{"compound": "MgGa2SiAs4", "space_group": "Pmn21", "method": "r2SCAN", "λ (r2SCAN, electron doping of 0.1 e/atom)": 0.90, "α²F-weighted log-average phonon energy from r2SCAN with 0.1 excess electrons per atom [meV]": 9.0, "superconducting critical temperature Tc at an electron doping of 0.1 per atom (anisotropic theory, r2SCAN) [K]": 5.7, "r2SCAN-calculated critical temperature for superconductivity at an electron doping level of 0.1 per atom [K]": 5.7}